First-principles data

| crystal | space group | case | theory | remark | surface energy σ [J m⁻²] |
|---|---|---|---|---|---|
| BeCd2O3 (110) surface | Cmc21, #36 | 15.0 Å film | hybrid DFT (HSE06) | - | 1.80 |
| Y2Pt6P (10-11) surface | R-3m, #166 | 14.0 Å film | hybrid DFT (HSE06) | doubtful: it includes the strain energy of another functional's geometry | 1.38 |
| La2AlSi (010) surface | Amm2, #38 | 9.0 Å film | hybrid DFT (HSE06) | doubtful: it includes the strain energy of another functional's geometry | 1.16 |
| Sc4Zr5 (110) surface | I4/mmm, #139 | 13.5 Å film | r2SCAN+D3(BJ)+SOC | doubtful: it includes the strain energy of another functional's geometry | 1.42 |
| CaRhP | I41md | (110) surface, 10.2 Å film | hybrid DFT (HSE06) | doubtful: it includes the strain energy of another functional's geometry | 1.02 |
| Hf2ZrC2N | P3m1 | (11-20) surface, 6.5 Å film | MACE-MPA-0 (machine-learned potential) | - | 2.92 |
| Au3Ag2Zn2 | C2/m | (001) surface, 6.3 Å film | DFT-PBEsol | - | 1.40 |
| Zr2Nb (001) surface | P4/nmm, #129 | 11.3 Å film | r2SCAN+SOC | doubtful: it includes the strain energy of another functional's geometry | 1.51 |
| PtCuZn3 (001) surface | C2/c, #15 | 8.7 Å film | PET-OMat-S (machine-learned potential) | - | 0.93 |
| Fe2Ir | C2/m | (100) surface, 8.3 Å film | DFT-PBEsol | - | 3.00 |
| NiCu4Al2 (11-20) surface | R3m, #160 | 4.0 Å film | r2SCAN+rVV10 | - | 1.90 |
| TlHfSe2Cl (100) surface | P21/m, #11 | 8.2 Å film | HSE12 | doubtful: it includes the strain energy of another functional's geometry | 0.11 |
| AgCu4Al3 (11-20) surface | P3m1, #156 | 6.8 Å film | DFT-PBEsol | - | 1.24 |
| URuB4 (010) surface | Cmmm, #65 | 14.0 Å film | HISS | doubtful: it includes the strain energy of another functional's geometry | 3.06 |
| Ta2Mo3 (0001) surface | R-3m, #166 | 18.5 Å film | hybrid DFT (HSE06) | doubtful: it includes the strain energy of another functional's geometry | 3.86 |
| MnFeAl (110) surface | P4/nmm, #129 | 7.9 Å film | DFT (r2SCAN) | doubtful: the cell isn't fully relaxed | 2.17 |